Computed values

DFT-r2SCAN gives BeGeP2 in I-42d a heat of formation of -0.34 eV per atom. r2SCAN+SOC gives Ta2NbN3 in P63/mmc a calculated electronic band gap of 0.00 eV. DFT-PBEsol gives FrLaO2 in P63/mmc (remark: doubtful) an orientationally averaged effective hole mass (harmonic average) of 1.122 m₀. DFT-HSE06 predicts that TiIrGeSi in Cmmm (remark: doubtful: it relaxed to a cell whose proportions differ from the given one's by over 8%) has a D(E) averaged from about 0.2 eV below to about 0.2 eV above E_F of 0.421 states/eV per atom.